α-cristobalite SiO2(101) with 4.9 single silanols per nm², band of the Si-O stretch of OH bonded to Si (the lower in wavenumber of 2 such; one mode per cell) at the reacting site after the step O-SiMe3* + ZnEt2 → O-ZnEt* + SiMe3Et (earlier: SiMe3(NMe2) binds at O-H and loses NMe2 as HNMe2), 1.6 nm² cell by PBEsol (remark: not checked against measurements; the product may have lower forms; rough, from few k-points) => integrated IR absorption intensity per cell, summed over both in-plane polarisations 180 km/mol